DFT results

Formula  Space group  Theory  K_0 [GPa]
BaCa3Au2  #12  r²SCAN  23
C10H5Cl2NO2  #2  r2SCAN+rVV10  14
BaSr3Mg4  #123  r²SCAN  19
YIrPO  #129  r²SCAN  133
Y4HfRh5  #123  r²SCAN  128
NiIr2  #12  r²SCAN  306
Ti2IrN  #166  r²SCAN  254
Zr5Au3S  #193  r²SCAN  140